Task: estimate the SevenNet-l3i5 (machine-learned potential) result for HfMoSi2C4 (P3m1) (remark: doubtful: the cell is unstable against strain in DFT).
Answer: shear modulus (Hill average) 59.79 GPa, Young's modulus (Hill average) 161.7 GPa, elastic constant C11 306.9 GPa, elastic constant C12 143.8 GPa, elastic constant C13 105.9 GPa and elastic constant C33 321.9 GPa

Task: estimate the MACE-MPA-0 (machine-learned potential) result for TlSiP (R3m).
Answer: shear modulus (Hill average) 19.61 GPa, Young's modulus (Hill average) 53.08 GPa, elastic constant C11 83.17 GPa, elastic constant C12 42.73 GPa, elastic constant C13 43.65 GPa and elastic constant C33 124.7 GPa